Calculated properties

Calculations on Nb7Au (space group P4/mmm) with optB88-vdW yield a V/N of 18.2 A^3/atom.